Computed values

## (010)-oriented CdZn₃S₄ surface (Cm, no. 8), 5.8 Å thick
GGA-PBEsol results
electron affinity: 3.66 eV

## PtSiS, (100)-oriented film, about 9 Å thick, with tellurium in place of the outermost sulfur
HSE results
electron affinity: 4.37 eV

## Na4LiI5 (Immm), (100) surface, 8.9 Å film
optB88-vdW results
electron affinity: 2.09 eV

## roterbärite (CuPdBiSe₃), (010) face, 11.9 Å thick
GGA-PBEsol results
electron affinity: 4.99 eV

## (100)-oriented Tl₄InBr₅ surface (I4/m, no. 87), 15.5 Å thick
GGA-PBEsol results
electron affinity: 3.31 eV

## (001)-oriented InHBr surface (C2/m, no. 12), 13.4 Å thick
MVS results
electron affinity: 2.78 eV

## Ga2Al3P3Sb2 (Imm2), (010) surface, 10.1 Å film
WC results
electron affinity: 4.42 eV

## WMoS₃Se (Cm, no. 8), 2D slab, N = 2 layers
DFT-LDA results
remark: doubtful
electron affinity: 4.97 eV